According to DFT (LDA), palladium(II) selenide (P4_2/mmc, no. 131) (external pressure of 6 GPa) has a DOS near E_F (about ±0.2 eV) of 0.280 states/eV per atom and an average electron speed at the Fermi level of 3.172 10⁵ m/s.

At the r2SCAN+rVV10 level, Co2TaMg (P4/mmm, no. 123) ((001) biaxial strain, ε = -0.8%) shows a DOS near E_F (about ±0.2 eV) of 0.455 states/eV per atom, an average electron speed at the Fermi level of 3.983 10⁵ m/s, an electron spin polarization in an energy window around E_F of 49.69 %, a largest on-site spin moment of 0.970 Bohr magnetons, an energy difference ΔE with respect to the unstrained lattice of 1.894 meV atom⁻¹ and a mean in-plane stress σ_∥ (positive = tensile) of -2.612 GPa.

According to rMS-RPBEl, Ti4N3 (Cmmm) has a DOS near E_F (about ±0.2 eV) of 0.509 states/eV per atom.

At the HSE06+D3(BJ) level, CdI2-type titanium ditelluride (under +3% shear between [1-100] and [0001]) shows a DOS near E_F (about ±0.2 eV) of 0.319 states/eV per atom, an average electron speed at the Fermi level of 5.434 10⁵ m/s, an energy difference ΔE with respect to the unstrained lattice of 2.349 meV atom⁻¹ and a shear component of the stress tensor of 0.979 GPa.